Simulation summary

## Cd2SSe2Zn (space group Cmc21)
r2SCAN+rVV10 results
bulk modulus: 62 GPa

## C20H22F4O6S2 (space group C2)
r2SCAN+rVV10 shifted to the HSE06 gap results
refractive index at long wavelengths: 1.66
electronic permittivity: 2.77
refractive index at 589 nm: 1.69
birefringence at long wavelengths: 0.171
birefringence at 589 nm: 0.197
Abbe number: 31

## Mn3Sn2 (space group Pnma), 119Sn Mössbauer spectrum
r2SCAN meta-GGA results
mean isomer shift against CaSnO3 or SnO2: 1.80 mm/s

## C9H16N2O3 (space group P-1)
r2SCAN+rVV10 results
mean Bader basin volume (C): 7.3 Å³
mean Bader basin volume (H): 6.1 Å³
mean Bader basin volume (O): 16.9 Å³
mean Bader basin volume (N): 11.3 Å³